First-principles data

The etch step (*Ge)GeCl3 + H(g) → *Ge• + GeHCl3(g) (H• breaking the last Ge-Ge back bond; once the site has reacted with 2 Cl2) on (2×1)-reconstructed Si$_{0.5}$Ge$_{0.5}$(100) surface with each dimer atom terminated by one chlorine atom (at a site with one Ge that starts bonded to Cl at 2.17, Cl at 2.17, Cl at 2.19 and Ge at 2.57 Å, whose 2.57 Å bond breaks, 1.22 nm² cell) was studied in r²SCAN+rVV10 (remark: includes the strain of a crowded layer; one random arrangement of the alloy), where its Ge-H distance at the transition state (a bond that the reaction forms) equals 2.02 Å, its TS bond distance of the Ge–Ge bond cleaved in the reaction equals 2.60 Å and its transition-state imaginary frequency ν‡ (lower limit) equals 277 cm^-1.